Calculated properties

Task: estimate the transition-state theory with Eckart tunneling on PW6B95-D3(BJ)//ωB97X-D3(BJ) result for the protonolysis channel of the gas-phase Al(CH3)2Cl + CH3C(O)OH reaction leading to Al(CH3C(O)O)(CH3)Cl + CH4 (remark: the same calculation in ωB97M-V missed its lab check on rates; in ωB97M-V at 300 °C it's limited by collisions, so only an upper bound; overstated, as the saddle lies below the reactants).
Answer: log10 of the rate constant in cm³ molecule⁻¹ s⁻¹ (100 °C, high-pressure limit) -9.4, log10 of the rate constant in cm³ molecule⁻¹ s⁻¹ (200 °C, high-pressure limit) -9.4, log10 of the rate constant in cm³ molecule⁻¹ s⁻¹ (300 °C, high-pressure limit) -9.4 and log10 of the rate constant in cm³ molecule⁻¹ s⁻¹ (400 °C, high-pressure limit) -9.7

Q: What does r²SCAN+rVV10 give for the band of the antisymmetric deformation of CH3 bonded to Si (mixed with the umbrella of CH3 bonded to N; 6 modes per cell) at the reacting site after the step SiMe3(NMe2) → SiMe3* + NMe2* on Rh(111) (clean) (1.0 nm² cell) (remark: such values missed their lab check in r2SCAN+rVV10; the product may have lower forms)?
A: The harmonic wavenumber of the band's lowest mode is 1408 cm-1 and the harmonic wavenumber of the band's highest mode is 1443 cm-1.

Q: What does binary-encounter-Bethe (BEB) theory on G0W0 levels//ωB97X-D3(BJ) give for gaseous WCl5(SMe) (name: pentachloro(methanethiolato)tungsten) (remark: not checked against measurements)?
A: The electron-impact ionization rate coefficient (Maxwellian electrons, kT = 2 eV) is 7.2e-16 m³/s, the electron-impact ionization rate coefficient (Maxwellian electrons, kT = 3 eV) is 6.3e-15 m³/s, the electron-impact ionization rate coefficient (Maxwellian electrons, kT = 5 eV) is 4.2e-14 m³/s and the electron-impact ionization rate coefficient (Maxwellian electrons, kT = 10 eV) is 2.2e-13 m³/s.

Task: estimate the optB86b-vdW on r²SCAN geometries result for dissolved Ir in NiAl (Pm-3m) (rich limits set by the pure elements or spontaneous vacancies, ignoring other compounds) (remark: the same calculation in r2SCAN missed its lab check; this route is in doubt).
Answer: equilibrium activation energy of diffusion by Al vacancies, from its most stable site (Ni-rich) 3.00 eV and equilibrium activation energy of diffusion by Al vacancies, from its most stable site (Al-rich) 6.19 eV

Q: What does DD-r²SCAN give for the Ta_Zr-Y_Zr complex in monoclinic ZrO2 (P2_1/c, no. 14) (in its lowest form at each charge) (remark: not checked against measurements)?
A: The relaxation volume (charge 0) is 2.1 Å³, the slope of the formation energy with tensile biaxial strain in the (001) plane (charge 0) is -30 meV/% and the slope of the formation energy with tensile strain under uniaxial stress along [100] (charge 0) is -13 meV/%.

Task: estimate the r²SCAN on r²SCAN+rVV10 geometries result for the reaction W-O + H2S → W-SH + H-O of one molecule with one W-O bond in amorphous WO3 (mean over 3 typical bonds) (remark: barely checked against measurements; a learned potential made the glass; its cells are open ones, with large voids; probably about 0.2 eV too low, to judge by coupled cluster on molecules; the search is unsure in glasses with a metal; at some sites the attacked bond doesn't fully break; at some sites a higher saddle may lie on the way).
Answer: transition-state energy (relative to the free gas and the empty glass) 0.86 eV

Task: estimate the LAK on r²SCAN geometries result for GaP (space group F-43m) doped with 3.9×10²⁰ cm⁻³ S occupying 1.56% of the P sublattice (periodic array of neutral dopants, at the undoped r2SCAN lattice, no spin-orbit coupling) (remark: not checked against measurements).
Answer: number of free electrons per dopant 1

Q: What does DFT-r2SCAN give for the Al_Zn-N_Se complex in zinc-blende ZnSe (charge 0, C3v symmetry, local vibrational mode: the 3rd highest of 4)?
A: The isotope shift of the harmonic wavenumber (¹⁵N in place of ¹⁴N at the defect's N) is -2.0 cm-1.

Task: estimate the ωB97M-V/SMD//B3LYP-D4 result for HF2⁻-mediated Al–O bond scission in the Al2O3 model cluster Al(OH)F(H2O)-OAl(OH)2(H2O) in water (3 further explicit waters, etchant at 1 mol/L, a path on which the metal first binds the new group) (remark: this method missed its lab check; includes the metal's uptake of water; the metal may hold too few waters; forms with a further bridge, which can be much lower, were left out).
Answer: electronic energy of the reactant complex relative to the separated reactants -109.3 kJ/mol and electronic energy of the first transition state relative to the separated reactants (Al-F forms) -101.0 kJ/mol

Q: What does r²SCAN+rVV10 give for Si in place of Hf at the 180° domain wall on (010) in polar orthorhombic (Pca21) HfO2 (with the tetragonal pattern kept and the polar layers in register, at +1% biaxial strain across the polar axis, charge 0, defect at (0, 0, 0) of the non-polar parent's cell, one defect per 53 Å² of wall, wall moving with oxygen staying in its cation tetrahedron) (remark: not checked against measurements)?
A: The barrier for the same area of wall without the defect is 0.315 eV.

Task: estimate the DFT-PBEsol result for the band of the Si-H stretch of SiH3 bonded to C (the higher in wavenumber of 2 such; one mode per cell) at the reacting site after the step SiH4(g) → SiH3* + H* (at the two atoms of one dimer (bare Si and bare C)) on clean Si(001)-2×1 (2.4 nm² cell) (remark: another conformer than in r2SCAN+rVV10; the product may have lower forms).
Answer: harmonic wavenumber 2137 cm-1

Task: estimate the DFT-HSE06 result for the P_N-F_i complex in wurtzite GaN (P6_3mc, no. 186) (net spin 1 μB at charge 0 and 0 μB at charge -1) (remark: one charge is never the lowest (negative U); from an extrapolated curve; such barriers missed their lab check, and real ones can be far lower).
Answer: classical capture barrier from the configuration-coordinate curves (hole capture at charge -1) 0.14 eV

Q: What does r²SCAN+rVV10 give for one Ar atom in silicon-rich hydrogenated amorphous silicon nitride (SiN:H) with 13% H (modelled as Si52N56H16) (at one cell's bottleneck, in a ring of 6 Si and 5 N atoms, centred 0.92 Å from the nearest atom of the undisturbed glass, closest contact Ar to N 2.52 Å, at the transition state) (remark: the glass is a bond-switching model; bonds of the glass change)?
A: The Bader charge of Ar is -0.07 e, the largest displacement of an atom of the glass is 1.61 Å, the strain energy of the glass is 3.36 eV and the strain energy that stays once the gas is removed is 1.57 eV.

Q: What does rev-vdW-DF2//r²SCAN+rVV10 give for the reaction GaH(g) → GaH* (adsorption of a growth species) on H-covered (0001) surface of InN (H on three top atoms in four, 1.30 nm² cell) (remark: not checked against measurements)?
A: The adsorption energy (negative if bound) is -2.17 eV.

Q: What does DFT-HSE06 give for a near-interface Si vacancy at pseudomorphic Ge on Si(001) (2.1 Å into the Si from interface 1, at a site bonded to 4 Si) (remark: one site in one model; shallow levels aren't counted; the defect moves or rebonds away from this site; a nearby site is lower)?
A: The stable charge with the Fermi level at the VBM of Ge is -1 e and the stable charge with the Fermi level at the CBM of Ge is -2 e.

Task: estimate the DD-PBE0 on HSE06 geometries result for the La_Hf-W_Hf complex in monoclinic HfO2 (charge 0, spin 1/2, about C1 symmetry).
Answer: net spin on all the Hf atoms 0.03 electrons, net spin on all the La atoms 0.00 electrons, net spin on all the O atoms 0.23 electrons and net spin on all the W atoms 0.74 electrons

Q: What does HISS give for interstitial O near the interface of amorphous Al2O3 on amorphous In3GaZn2O8 (6.2 Å into the amorphous In3GaZn2O8 from interface 2, bonded to 1 In + 2 O at charge +2, bonded to 2 In + 1 Zn at charge -2) (remark: one site in one model; the defect moves or rebonds away from this site; its depth differs with its charge; the same calculation in HSE06 missed its lab check)?
A: The effective correlation energy U (charge 0) is 1.00 eV.

Task: estimate the rev-vdW-DF2 result for Mg_5 on clean GaAs(110) (lowest form found, unreacted with the surface) (remark: the same calculation in r2SCAN+rVV10 missed its lab check; a cluster changed between flat and heaped in this method; the flat form isn't level).
Answer: binding energy per atom against isolated adatoms (positive if bound) 0.04 eV, energy per atom relative to the bulk metal 0.04 eV, binding energy per atom against free atoms (positive if bound) 1.33 eV and energy to split into adsorbed clusters of 3 and 2 atoms 0.54 eV

Q: What does PBEsol ΔSCF on r²SCAN+rVV10 geometries give for an N atom (bonded to 2 C, and to Al of the surface) of intact adsorbed pyridine on bare α-Al2O3 (1-102) substrate (coverage 0.82 per nm²) (remark: not checked against measurements)?
A: The core-level N 1s binding-energy shift (relative to N bonded to 2 C in gaseous pyridine) is 0.94 eV.

Q: What does optB88-vdW//rev-vdW-DF2 give for Si2H6* → SiH3SiH2* + H* over Si-terminated CoSi2(111) in the presence of 3.6 CO per nm² (1.12 nm² cell) (remark: the same calculation in rev-vdW-DF2 missed its lab check on clean surfaces' barriers; an adsorbed state may be short-lived)?
A: The reverse activation barrier from the separately adsorbed products is 1.07 eV.

Q: What does DD-PBE0 on HSE06 geometries give for the O_N-O_N complex in hexagonal BN (at the measured lattice, charge +1, spin 1/2, about Cs symmetry, nucleus: B with 1 N at 1.46 Å and 2 O at 1.56 Å, with the most spin)?
A: The isotropic ¹¹B hyperfine coupling a is 526 MHz, the axial ¹¹B hyperfine coupling b (A∥ = a + 2b) is 38.7 MHz, the quadrupole coupling eQVzz/h of ¹¹B is -2.70 MHz and the net spin on the atom (in its Voronoi cell) is 0.682 electrons.

Task: estimate the DFT-PBEsol result for diffusive transport of bismuth along the Cu(111)/TiN(111) coincidence interface (TiN terminated by N) (matched at 4:3 surface cells, rotated by 30°, TiN strained by -2.4% and -2.4%) (remark: the same calculation in r2SCAN missed its lab check; an idealized interface).
Answer: segregation energy from its most stable site in bulk Cu (negative if bound) -0.11 eV

Q: What does HSE06 ΔSCF on r²SCAN+rVV10 geometries give for a surface Ga atom (bonded to 3 As, and to O of the adsorbate; 0.6 Å below the adsorbate-free surface's top heavy atom) beside intact adsorbed RuO4 on bare In0.5Ga0.5As(110) (coverage 0.69 per nm²) (remark: its lab check passed, but had no case like this; the alloy is an ordered stand-in; its calibration, in a metal, may not carry over; a bond of the surface opens)?
A: The core-level Ga 2p3/2 binding energy (from the vacuum level of the adsorbate-free surface, calibrated to one measured line) is 1121.76 eV.

Task: estimate the rev-vdW-DF2 on r²SCAN+rVV10 geometries result for the reaction Si-O + NH3 → Si-NH2 + H-O of one molecule with one Si-O bond in densified non-crystalline SiO2 (mean over 3 typical bonds) (remark: the same calculation in r2SCAN+rVV10 missed its lab check on reaction energies; the glass is a bond-switching model; at some sites the attacked bond doesn't fully break).
Answer: reaction energy (from the free gas and the empty glass, negative if favourable) 1.29 eV

Q: What does r²SCAN+rVV10//rev-vdW-DF2 give for SiFI3* → SiI3* + F* on the Si/Ti-terminated C54-TiSi2(131) surface (lattice parameters a < b < c) (remark: not checked against measurements; an adsorbate has partly split; close to its periodic image, so may depend on the cell's size)?
A: The reaction energy (each species adsorbed separately) is -1.01 eV.

Q: What does r²SCAN with a full core hole give for an O atom (of a hydroxyl; neighbours In at 2.26 Å (which has 6 O), In at 2.30 Å (5 O), In at 2.33 Å (6 O); H at 1.007 Å; 1.01 Å from the defect) at interstitial H (charge +1; as a hydroxyl; nearest metals In at 2.6 Å, In at 2.7 Å, In at 2.8 Å, In at 2.9 Å and In at 3.0 Å) in amorphous InZnO_x (In/Zn = 5/1) (1 eV broadening, energy scale calibrated to ZnO's measured peak) (remark: such values missed their lab check; a learned potential made the glass)?
A: The onset of the O K-edge absorption (where the cross-section reaches 0.25 Mb) is 532.69 eV, the centroid of the O K-edge absorption (over 528 to 548 eV) is 539.24 eV, the peak energy of the O K-edge absorption (1st of 3 peaks) is 534.3 eV, the peak energy of the O K-edge absorption (2nd of 3 peaks) is 539.0 eV and the peak energy of the O K-edge absorption (3rd of 3 peaks) is 545.0 eV.

Q: What does DFT-r2SCAN give for an O atom (bonded to 3 In; 3.32 Å from the defect) at interstitial H (charge -1; as a hydroxyl; nearest metals In at 2.3 Å, Zn at 2.3 Å, Zn at 2.6 Å, In at 2.7 Å and In at 2.8 Å) in amorphous oxide with a metal composition of In:Ga:Zn = 3:1:1 (remark: such values missed their lab check; a learned potential made the glass; it may ionize in a larger cell; metals trap two of the electrons, and in HSE06 such forms are almost never as stable as charge +1)?
A: The quadrupole coupling C_Q of ¹⁷O is 4.85 MHz and the field-gradient asymmetry η is 0.50.

Q: What does PBEsol ΔSCF on r²SCAN+rVV10 geometries give for an N atom (in C8H27HfN4; bonded to 2 C and Hf) of reacted Hf(NMe2)4 (turned into C8H27HfN4 (with H3 from the slab, on O)) on TiN(111), with a full layer of O in the places of the next N, and H on one O in three (coverage 0.62 per nm²) (remark: not checked against measurements; an idealized termination; other products may be lower; the hole is probably overscreened in this small cell; a charge-transfer final state, so the main line may lie higher)?
A: The core-level N 1s binding-energy shift (relative to N bonded to 2 C and Hf in gaseous Hf(NMe2)4, after adding the adsorbate-free surface's work function) is 0.09 eV.

Q: What does PBEsol ΔSCF on r²SCAN geometries give for Ag on Ti's site in rutile TiO2 (P42/mnm) (charge -3, atom: Ti with 6 O at 1.85 to 2.02 Å, 2.9 Å from the defect) (remark: such values missed their lab check, which had only other elements; less sure, as charge may have moved towards the hole)?
A: The core-level Ti 2p binding-energy shift (relative to the perfect crystal) is -0.48 eV.

Task: estimate the DD-PBE0 on HSE06 geometries result for Ni_Hf in zircon-type HfSiO4 (charge -2, spin 1, about C2v symmetry).
Answer: net spin on all the Hf atoms 0.00 electrons, net spin on all the Ni atoms 1.82 electrons, net spin on all the O atoms 0.17 electrons and net spin on all the Si atoms 0.01 electrons

Q: What does binary-encounter-Bethe (BEB) theory on G0W0 levels//ωB97X-D3(BJ) give for gaseous AsI3 (name: arsenic triiodide) (remark: not checked against measurements)?
A: The total electron-impact ionization cross section at 10 eV is 0.410 Å², the total electron-impact ionization cross section at 12 eV is 2.78 Å², the total electron-impact ionization cross section at 15 eV is 7.06 Å², the total electron-impact ionization cross section at 20 eV is 12.4 Å², the total electron-impact ionization cross section at 30 eV is 18.3 Å² and the total electron-impact ionization cross section at 50 eV is 21.1 Å².

Task: estimate the HSE06-D3(BJ)//r²SCAN+rVV10 result for the ligand transfer F* + SiCl2(CH3)2 → Cl* + SiFCl(CH3)2, which hands Cl to the added Ga atom (originally bonded to 6 F) on GaF3(01-12) + 1 GaF3 unit (2.01 nm² cell) (remark: not checked against measurements; the product has a lower form).
Answer: reaction energy (from the separated reactants to the separated products) -0.51 eV